| Compound | Space group | Method | Calculated band gap [eV] |
|---|---|---|---|
| orthorhombic ScGe₃ | No. 63 | DFT-HSE06 | 0.00 |